Simulation summary

| Compound | System | Functional | Remark | log10 of the surface reaction rate constant relative to the adsorbed state, k in s⁻¹, T = 250 °C |
|---|---|---|---|---|
| OH-terminated amorphous SiO2 (4.1 OH nm⁻²) | reaction O-[C4H12NSi]* + Zr(NMe2)4 → O-Zr(NMe2)3* + [C4H12NSi]NMe2 (Zr(NMe2)4 = tetrakis(dimethylamido)zirconium) at a full inhibitor layer of bis(dimethylamino)dimethylsilane (bound by SiMe2(NMe2)2 + H* → SiC4H12N* + C2H7N; 2.1 per nm²), less one molecule per cell,, 1.45 nm² cell, gas at 10 Pa | transition-state theory on HSE06-D3(BJ)//r2SCAN+rVV10 | not checked against measurements; one patch of a glass that a learned potential made; the reference layer relaxed to a lower form; the slab has a lower form; with estimated vibrations | -5.9 |